Computed values

orthorhombic CsPbI₂Br [Pmmm] (started as P21/m) was studied in PET-OMAD-S (machine-learned potential), where its relative energy vs. the Pmmm polymorph equals 0.00 meV/atom.
Within EAM (force field), hexagonal Cu₃Al [P6₃/mmc] is found to have a relative energy vs. the Pmmm polymorph of -26.93 meV/atom.
orthorhombic ordered Mg₀.₇₅Zn₀.₂₅O [Cmmm] was studied in PBE+D3, where its relative energy vs. the Pmmm polymorph equals 0.01 meV/atom.